Computed values

Compound; Space group; System; Method; Lattice constant a [Å]; Lattice constant b [Å]; Lattice constant c [Å]; Mean distance from the doped site to its nearest neighbour [Å]; Change in volume per atom [%]
ScSe5; Cmcm; Bi substituting for Se (3-fold site), 1 in 30; r2SCAN+D3(BJ); 3.728; 13.97; 12.42; 2.676; 5.045